1. GaAs (gallium arsenide), O-Si pair (O_As–Si_Ga), charge -1, spin 1/2, about Cs symmetry, nucleus: As with 4 Ga at 2.43 to 2.53 Å, 2.53 Å from the atom with the most spin, mean of 2 alike: r2SCAN on HSE06 geometries (remark: this charge is never the stable one) ⁷⁵As nuclear quadrupole coupling constant -38.4 MHz, net spin within the atom's Voronoi cell 0.039 electrons